DFT results

At the r2SCAN+rVV10 level, InHf2C MAX phase shows an energy of formation of -0.8 eV/atom.

At the r2SCAN level, AlInSeS2 (Cc) shows an energy of formation of -0.9 eV/atom.

According to r2SCAN+rVV10, ZnMgTe2 (P-4m2) has an energy of formation of -0.8 eV/atom.

Measurements on Fe2O3 (trigonal, R-3c) find a formation enthalpy of -822.2 kJ/mol (293 K). At the r2SCAN+U level, post-perovskite Fe2O3 (Cmcm) shows an energy of formation of -1.5 eV/atom.

As measured, Ge3N4 (phase not stated) has a formation enthalpy of -61.9 kJ/mol (298 K). At the HSE06 level, β-Ge3N4 shows an energy of formation of -0.1 eV/atom.

According to r2SCAN, Zr2Sc3Sb3 (P6_3/mcm) has an energy of formation of -0.9 eV/atom.

At the r2SCAN level, CdSr3O4 (R-3c) shows an energy of formation of -2.4 eV/atom.

At the r2SCAN level, Ni4LiSi (Cmmm) shows an energy of formation of -0.3 eV/atom.

According to r2SCAN, AlFe3Sc2 (R-3m) has an energy of formation of -0.3 eV/atom.

At the LDA level, VMgLiO4 (Cmcm) shows an energy of formation of -2.8 eV/atom.

According to r2SCAN, Cs3BAsP (Cc) has an energy of formation of -0.6 eV/atom.

Measurements on MgCN2 (R-3m) find a formation enthalpy of -61 kcal/mol (298 K). At the rev-vdW-DF2 level, MgCN2 (R-3m) shows an energy of formation of -0.7 eV/atom.

At the HSE06 level, Zn4CdTe5 (P3m1) shows an energy of formation of -0.6 eV/atom.

At the r2SCAN+rVV10 level, V2Si2O7 (Fd-3m) shows an energy of formation of -2.8 eV/atom.

According to r2SCAN+rVV10, CuTi4Se8 (F-43m) has an energy of formation of -1.2 eV/atom.

At the r2SCAN level, spinel Al2CdS4 shows an energy of formation of -1.1 eV/atom.

Experimentally, K2GeF6 (P-3m1) has a formation enthalpy of -2603 kJ/mol (298 K). At the r2SCAN+rVV10 level, K2GeF6 (P6_3mc) shows an energy of formation of -3.0 eV/atom.

At the r2SCAN level, Y6CdSi2 (Immm) shows an energy of formation of -0.5 eV/atom.

According to r2SCAN, Ga4Sc4Y5 (I4/m) has an energy of formation of -0.5 eV/atom.

At the PBEsol level, RuCr2 (I4/mmm) shows an energy of formation of 0.1 eV/atom.

At the HSE06 level, Ho2C2Te (C2/c) shows an energy of formation of -0.8 eV/atom.

At the HSE06 level, Ta3YO9 (P2_1/m) shows an energy of formation of -3.1 eV/atom.

According to HSE06, antiperovskite BiSr3N has an energy of formation of -0.9 eV/atom.

According to r2SCAN+U, MnPd3O6 (Cmmm) has an energy of formation of -1.0 eV/atom.

At the r2SCAN+rVV10 level, ZnBaCl4 (I4_1/a) shows an energy of formation of -2.2 eV/atom.

At the r2SCANh level, Nb2Sr3O8 (R-3m) shows an energy of formation of -3.1 eV/atom.

At the optB86b-vdW level, SnZnSbP (Cc) shows an energy of formation of -0.1 eV/atom.

According to r2SCAN, VGdO4 (I4_1/a) has an energy of formation of -3.2 eV/atom.

In experiments on Mo2B (I4/mcm), the formation enthalpy is -25.5 kcal/mol (298 K). According to r2SCAN, tetragonal Mo2B (I4/mcm) has an energy of formation of -0.3 eV/atom.

According to r2SCAN+U, NH6CuSe2O6Cl (P2_12_12_1) has an energy of formation of -0.8 eV/atom.

According to r2SCAN, SrGeO3 (P-1) has an energy of formation of -2.5 eV/atom.

According to r2SCAN, NiZnAl4 (P4/mcc) has an energy of formation of -0.2 eV/atom.